DFT results

DFT (PBE) predicts that Al2InGa3As2N4 (P1) (remark: doubtful: it includes the strain energy of another functional's geometry) has a mixing enthalpy with respect to P31m Al₂InGa₃As₆ and P31m Al₂InGa₃N₆ of 162.2 meV atom⁻¹.